Crystal & System & Method & Remark & Standard Gibbs free energy change at 25 °C [kJ mol⁻¹] \\
\hline
aqueous conversion of [Co(C3H2O4)2(H2O)2]⁻ (octahedral, singlet, ligand bound by 4 carboxyl O) to [Co(C3H2O4)2(H2O)2]⁻ (octahedral, quintet, ligand bound by 4 carboxyl O) & ligand, in any protonation state: malonate & r2SCAN-D4/SMD//B3LYP-D4 with no outer waters & not checked against measurements & 47.9 \\
aqueous conversion of [NbO(C2H4NO2)(C2H5NO2)(OH)2] (distorted octahedral, singlet, ligand bound by 1 amine N and 2 carboxyl O, protonated at amine N) to [NbO(C2H4NO2)2(OH)] (octahedral, singlet, ligand bound by 2 amine N and 2 carboxyl O) & balanced by liquid water; ligand, in any protonation state: glycinate & LC-ωPBE-D3(BJ)/SMD//B3LYP-D4 with no outer waters & not checked against measurements & 4.4 \\
the aqueous conversion of [Ba(C3H2O4)(H2O)8] (tricapped trigonal prismatic, singlet, ligand bound by 1 carboxyl O) to [Ba(C3H2O4)(H2O)6] (dodecahedral, singlet, ligand bound by 2 carboxyl O) & balanced by liquid water; ligand, in any protonation state: malonate & ωB97M-V/SMD//B3LYP-D4 with no outer waters & not checked against measurements & -21.1 \\
the aqueous conversion of [Bi(C2O4)2(H2O)4]⁻ (dodecahedral, singlet, ligand bound by 4 carboxyl O) to [Bi(C2O4)2(H2O)3]⁻ (capped trigonal prismatic, singlet, ligand bound by 4 carboxyl O) & balanced by liquid water; ligand, in any protonation state: oxalate & ωB97M-V/SMD//B3LYP-D4 with 12 explicit outer waters and a learned potential's vibrations & not checked against measurements; unsure by about 10 kJ/mol & 8.0 \\
aqueous conversion of [Co(C3H4N2)2(OH)(H2O)3]⁺ (octahedral, quartet, ligand bound by 2 ring N, protonated at ring N ×2) to [Co(C3H4N2)2(OH)(H2O)2]⁺ (trigonal bipyramidal, quartet, ligand bound by 2 ring N, protonated at ring N ×2) & balanced by liquid water; ligand, in any protonation state: pyrazole & ωB97M-V/SMD//B3LYP-D4 with no outer waters & not checked against measurements & 1.6 \\
aqueous conversion of [Bi(SO4)2(H2O)6]⁻ (distorted dodecahedral, singlet, ligand bound by 2 sulfuryl O) to [Bi(SO4)2(H2O)4]⁻ (pentagonal bipyramidal, singlet, ligand bound by 3 sulfuryl O) & balanced by liquid water; ligand, in any protonation state: sulfate & r2SCAN-D4/SMD//B3LYP-D4 with no outer waters & not checked against measurements & 7.2 \\
aqueous conversion of [Cd(C3H3O4)(H2O)5]⁺ (octahedral, singlet, ligand bound by 1 carboxyl O, protonated at carboxyl O) to [Cd(C3H3O4)(H2O)4]⁺ (octahedral, singlet, ligand bound by 2 carboxyl O, protonated at carboxyl O) & balanced by liquid water; ligand, in any protonation state: malonate & ωB97M-V/SMD//B3LYP-D4 with no outer waters & not checked against measurements & 6.6 \\
aqueous conversion of [MoO2(C4H4O5)(OH)(H2O)]⁻ (distorted octahedral, singlet, ligand bound by 1 alcohol O and 1 carboxyl O, protonated at carboxyl O) to [MoO2(C4H4O5)(OH)]⁻ (octahedral, singlet, ligand bound by 1 alcohol O and 2 carboxyl O, protonated at carboxyl O) & balanced by liquid water; ligand, in any protonation state: L-malate & LC-ωPBE-D3(BJ)/SMD//B3LYP-D4 with no outer waters & not checked against measurements & -12.0 \\
aqueous conversion of [Sn(C3H2O4)(OH)3(H2O)]⁻ (distorted octahedral, singlet, ligand bound by 2 carboxyl O) to [Sn(C3H2O4)(OH)3]⁻ (trigonal bipyramidal, singlet, ligand bound by 2 carboxyl O) & balanced by liquid water; ligand, in any protonation state: malonate & r2SCAN-D4/SMD//B3LYP-D4 with no outer waters & not checked against measurements & 17.0 \\
aqueous conversion of [Ge(C2H4O2)(OH)4]²⁻ (octahedral, singlet, ligand bound by 2 alcohol O) to [Ge(C2H5O2)(OH)5]²⁻ (octahedral, singlet, ligand bound by 1 alcohol O, protonated at alcohol O) & balanced by liquid water; ligand, in any protonation state: ethylene glycol & LC-ωPBE-D3(BJ)/SMD//B3LYP-D4 with no outer waters & not checked against measurements & 28.3 \\
aqueous conversion of [Cd(C2H8N2)2(H2O)2]²⁺ (distorted octahedral, singlet, ligand bound by 4 amine N) to [Cd(C2H8N2)2(H2O)]²⁺ (trigonal bipyramidal, singlet, ligand bound by 4 amine N) & balanced by liquid water; ligand, in any protonation state: ethylenediamine & LC-ωPBE-D3(BJ)/SMD//B3LYP-D4 with no outer waters & not checked against measurements & -3.1 \\
aqueous conversion of [TaO(C2H4NO2)(OH)4]²⁻ (distorted octahedral, singlet, ligand bound by 1 amine N) to [TaO(C2H4NO2)(OH)4]²⁻ (octahedral, singlet, ligand bound by 1 carboxyl O) & ligand, in any protonation state: glycinate & PBE0-D3(BJ)/SMD//B3LYP-D4 with no outer waters & not checked against measurements & -3.8 \\
aqueous conversion of [Ce(H2PO4)2(H2O)7]²⁺ (tricapped trigonal prismatic, singlet, ligand bound by 2 phosphoryl O, protonated at phosphoryl O ×4) to [Ce(H2PO4)(H3PO4)(OH)(H2O)5]²⁺ (dodecahedral, singlet, ligand bound by 2 phosphoryl O, protonated at phosphoryl O ×5) & balanced by liquid water; ligand, in any protonation state: phosphate & PBE0-D3(BJ)/SMD//B3LYP-D4 with no outer waters & not checked against measurements & -12.6 \\
aqueous conversion of [Ge(C4H4O5)(OH)3]⁻ (trigonal bipyramidal, singlet, ligand bound by 1 alcohol O and 1 carboxyl O, protonated at carboxyl O) to [Ge(C4H3O5)(OH)2(H2O)]⁻ (octahedral, singlet, ligand bound by 1 alcohol O and 2 carboxyl O) & balanced by liquid water; ligand, in any protonation state: L-malate & ωB97M-V/SMD//B3LYP-D4 with no outer waters & not checked against measurements & 9.3 \\
aqueous conversion of [MoO(C2H3O2)(OH)2(H2O)2] (distorted octahedral, doublet, ligand bound by 1 carboxyl O) to [MoO(C2H4O2)(OH)3] (trigonal bipyramidal, doublet, ligand bound by 1 carboxyl O, protonated at carboxyl O) & balanced by liquid water; ligand, in any protonation state: acetate & ωB97M-V/SMD//B3LYP-D4 with no outer waters & not checked against measurements & 0.0 \\
aqueous conversion of [Zr(C6H5O7)(H2O)5]⁺ (square antiprismatic, singlet, ligand bound by 1 alcohol O and 2 carboxyl O, protonated at carboxyl O) to [Zr(C6H5O7)(H2O)4]⁺ (capped trigonal prismatic, singlet, ligand bound by 1 alcohol O and 2 carboxyl O, protonated at carboxyl O) & balanced by liquid water; ligand, in any protonation state: citrate & ωB97M-V/SMD//B3LYP-D4 with no outer waters & not checked against measurements & 10.3 \\
aqueous conversion of [Co(C10H13N2O8)(H2O)]⁻ (distorted octahedral, quartet, ligand bound by 2 amine N and 3 carboxyl O, protonated at carboxyl O) to [Co(C10H13N2O8)]⁻ (octahedral, quartet, ligand bound by 2 amine N and 4 carboxyl O, protonated at carboxyl O) & balanced by liquid water; ligand, in any protonation state: ethylenediaminetetraacetate & LC-ωPBE-D3(BJ)/SMD//B3LYP-D4 with no outer waters & not checked against measurements & -13.5 \\
the aqueous conversion of [AgBr(H2O)3] (tetrahedral, singlet) to [AgBr(H2O)2] (T-shaped, singlet) & balanced by liquid water & ωB97M-V/SMD//B3LYP-D4 with 12 explicit outer waters and a learned potential's vibrations & not checked against measurements; unsure by about 10 kJ/mol & 5.0 \\
aqueous conversion of [Zr(H3SiO4)2(OH)3(H2O)]⁻ (distorted octahedral, singlet, ligand bound by 2 O, protonated at O ×6) to [Zr(H3SiO4)2(OH)3(H2O)]⁻ (octahedral, singlet, ligand bound by 2 O, protonated at O ×6) & ligand, in any protonation state: silicate & LC-ωPBE-D3(BJ)/SMD//B3LYP-D4 with no outer waters & not checked against measurements & -8.8 \\
aqueous conversion of [Au(SO4)(OH)(H2O)2] (square planar, singlet, ligand bound by 1 sulfuryl O) to [Au(SO4)(OH)(H2O)] (square planar, singlet, ligand bound by 2 sulfuryl O) & balanced by liquid water; ligand, in any protonation state: sulfate & r2SCAN-D4/SMD//B3LYP-D4 with no outer waters & not checked against measurements & 10.6 \\
the aqueous conversion of [Y(C3H2O4)2(H2O)5]⁻ (square antiprismatic, singlet, ligand bound by 3 carboxyl O) to [Y(C3H2O4)2(H2O)6]⁻ (dodecahedral, singlet, ligand bound by 2 carboxyl O) & balanced by liquid water; ligand, in any protonation state: malonate & ωB97M-V/SMD//B3LYP-D4 with 12 explicit outer waters and a learned potential's vibrations & not checked against measurements; unsure by about 10 kJ/mol & 10.0 \\
aqueous conversion of [Ti(C7H5O3)(OH)(H2O)3]²⁺ (distorted octahedral, singlet, ligand bound by 1 carboxyl O and 1 phenolic O, protonated at carboxyl O) to [TiO(C7H6O3)(H2O)4]²⁺ (octahedral, singlet, ligand bound by 1 carboxyl O, protonated at carboxyl O and phenolic O) & balanced by liquid water; ligand, in any protonation state: salicylate & ωB97M-V/SMD//B3LYP-D4 with no outer waters & not checked against measurements & 19.0 \\
aqueous conversion of [CeCl2(OH)(H2O)4]⁺ (pentagonal bipyramidal, singlet) to [CeCl2(OH)(H2O)3]⁺ (octahedral, singlet) & water in the balanced reaction taken as liquid & LC-ωPBE-D3(BJ)/SMD//B3LYP-D4 with no outer waters & not checked against measurements & 14.4 \\
aqueous conversion of [Ce(C3H2O4)2(H2O)4]⁻ (square antiprismatic, doublet, ligand bound by 4 carboxyl O) to [Ce(C3H2O4)2(H2O)4]⁻ (capped octahedral, doublet, ligand bound by 3 carboxyl O) & ligand, in any protonation state: malonate & ωB97M-V/SMD//B3LYP-D4 with no outer waters & not checked against measurements & 18.1 \\